Calculated properties

According to r2SCAN+rVV10, the reaction Ti(NMe2)3* → Ti(NMe2)2* + NMe2* (further dissociation; following Ti(NMe2)4 → Ti(NMe2)3* + NMe2*; the grafted Ti is bonded to three N of the surface) on bare β-Si3N4(0001) (1.50 nm² supercell) (remark: not checked against measurements; the initial surface has a lower form) has a reaction energy of -1.07 eV.